LDA run on ordered Sn0.25Si0.75 (space group P3m1, no. 156), uniaxially strained by +3.6% along [1-100] finished: strain energy per atom = 11.79 meV atom⁻¹, axial stress under uniaxial loading (tensile positive) = 4.640 GPa
r2SCAN+D3(BJ) run on α-tin monoxide, under biaxial strain of +2.4% in the (001) plane, other dimensions fixed finished: strain energy per atom = 10.90 meV atom⁻¹, ⟨σ_∥⟩ (tension positive) = 4.364 GPa
MACE-MPA-0 (machine-learned potential) run on MoSn3S8 (space group R-3m, no. 166), -1.2% (11-20) biaxial strain finished: strain energy per atom = 1.649 meV atom⁻¹, ⟨σ_∥⟩ (tension positive) = -0.975 GPa
PBEsol run on w-BN (space group P63mc), +2% biaxial strain in the (11-20) plane finished: strain energy per atom = 14.29 meV atom⁻¹, ⟨σ_∥⟩ (tension positive) = 19.23 GPa